Calculated properties

When the recoil ejection of CH3 from the surface of α-cristobalite SiO2(101) with 4.9 OCH3 per nm² (COM kick to CH3 along the outward normal, E_recoil = 6.186 eV, 1 C-O bond to slab, group's C at depth 1.02 Å from topmost atom, A_cell = 1.63 nm², T = 0 K, one run) is calculated with r2SCAN molecular dynamics, the restoring force on the CH3 group at t = 6.09 fs is 4.03 eV/Å, the restoring force on the CH3 group at t = 13.88 fs is 3.58 eV/Å, the restoring force on the CH3 group at t = 23.36 fs is 2.66 eV/Å, the restoring force on the CH3 group at t = 38.75 fs is 1.09 eV/Å, the restoring force on the CH3 group at t = 65.75 fs is 0.31 eV/Å and the restoring force on the CH3 group at t = 109.25 fs is 0.04 eV/Å.